DFT results

| formula | case | theory | remark | result |
|---|---|---|---|---|
| supported 2-atom Mn cluster on adsorbate-free C54-TiSi2(001) | most stable configuration found, no reaction with the surface | r²SCAN+rVV10 | this method missed its lab check; rests on an intact structure that is metastable against reacting with the surface; the thin slab distorts; the surface is metastable, as it has a lower form | binding energy per atom against isolated adatoms (positive if bound) 0.36 eV; energy to detach one atom as an isolated adatom 0.72 eV; binding energy per atom against free atoms (positive if bound) 2.85 eV |
| AbA/BcB/CaC/AbA/CaC-stacked 5-layer MoSe2 | stacking listed bottom to top, anions in uppercase | optB86b-vdW | not checked against measurements; sensitive to the choice of valence shells | interlayer binding energy (per interface) 24.98 meV/Å² |